{"formula": "CH3 adsorbed on Ir(111), with a quarter layer of O in fcc hollows (2×2)", "case": "coverage 0.98 per nm², intact", "xc": "vdW-DF2", "shortest bond from adsorbate C to surface Ir [Å]": 2.17}